Simulation summary

Compound  Symmetry  System  Functional  Remark  Surface energy [J/m²]
Mg$_{3}$PtAu$_{2}$  P4/mmm, #123  (101) facet, film 12.1 angstroms in thickness  r²SCAN+SOC  doubtful: it includes the strain energy of another functional's geometry  1.3
LaRhGa$_{3}$  I4mm, #107  (100) facet, film 8.6 angstroms in thickness  LDA  doubtful: it includes the strain energy of another functional's geometry  1.3
La$_{2}$NiS  Cmcm, #63  (001) facet, film 4.1 angstroms in thickness  HSE06  doubtful: it includes the strain energy of another functional's geometry  1.0
bismuth oxysulfide  Pnnm, #58  (100) facet, film 3.8 angstroms in thickness  SOGGA  doubtful: it includes the strain energy of another functional's geometry  0.4
Ni$_{6}$Zn$_{2}$Ge  P-62m, #189  (10-10) facet, film 11.7 angstroms in thickness  r²SCAN  -  1.9
C40 niobium disilicide  -  (11-20) facet, film 8.7 angstroms in thickness  r²SCAN+SOC  doubtful: it includes the strain energy of another functional's geometry  2.1
Ba$_{2}$SbSnP  P2$_{1}$/m, #11  (010) facet, film 9.2 angstroms in thickness  MS-PBEl  doubtful: it includes the strain energy of another functional's geometry  0.4
Ti4CuSi4  C2/m  (010) surface, 5.4 Å film  PBEsol  -  2.6
KIBr$_{2}$  R-3m, #166  (11-20) facet, film 7.9 angstroms in thickness  SCAN  doubtful: it includes the strain energy of another functional's geometry  0.1
Mg2PdSn2  I41/amd  (001) surface, 14.7 Å film  HISS  doubtful: it includes the strain energy of another functional's geometry  0.9
strontium hexaboride  Pm-3m, #221  (110) facet, film 8.9 angstroms in thickness  PET-MAD-S 1.6+D3(BJ) (machine-learned potential)  -  3.5
L21 TaNi$_{2}$Al  -  (110) facet, film 12.6 angstroms in thickness  SevenNet-l3i5 (machine-learned potential)  -  1.7
TiTaMo$_{4}$  Cmmm, #65  (010) facet, film 19.1 angstroms in thickness  PET-OMat-S (machine-learned potential)  -  3.6
BaIn3Bi  I4mm  (100) surface, 9.8 Å film  HISS  doubtful: it includes the strain energy of another functional's geometry  0.4
Co$_{3}$Ni$_{2}$Al$_{5}$  P4/mmm, #123  (101) facet, film 11.1 angstroms in thickness  PET-OMat-S (machine-learned potential)  -  2.5
Ra$_{2}$TlTaO$_{6}$  Fm-3m, #225  (110) facet, film 12.0 angstroms in thickness  HSE06  -  1.0